InP (indium monophosphide), vacancy–Sn defect pair (V_P–Sn_In), charge +2, atom: Sn with 3 P at 2.60 to 2.61 Å, part of the defect / HSE06 ΔSCF on r2SCAN geometries (remark: such values missed their lab check, which had only other elements; one k-point can split like atoms by about 0.3 eV) / Sn 3d core-level binding energy shift relative to substitutional Sn on the In site in charge state +1 -0.50 eV